[DFT (PBEsol)] Ta₂Nb₂GeSi (space group P4mm, tetragonal), cell parameters taken from Ta₂Zr₂GeSi: D(E) averaged from about 0.2 eV below to about 0.2 eV above E_F = 0.540 states/eV per atom
[r2SCAN meta-GGA] Ge₃Si₂C (space group P3m1, trigonal), (101̄0) in-plane biaxial strain of +1%: D(E) averaged from about 0.2 eV below to about 0.2 eV above E_F = 0.064 states/eV per atom, strain energy = 2.424 meV/atom, direction-averaged in-plane stress σ_ip (positive for tension) = 2.095 GPa
[DFT (PBEsol)] V₃Nb₅ intermetallic (space group P4/mmm, tetragonal), cell parameters taken from V₃Mo₅: D(E) averaged from about 0.2 eV below to about 0.2 eV above E_F = 1.432 states/eV per atom
[r2SCAN meta-GGA] La₃Zn₂Ga intermetallic (space group P4/mmm, tetragonal), (100) in-plane biaxial strain of +0.75%: D(E) averaged from about 0.2 eV below to about 0.2 eV above E_F = 1.027 states/eV per atom, strain energy = 0.564 meV/atom, direction-averaged in-plane stress σ_ip (positive for tension) = 0.487 GPa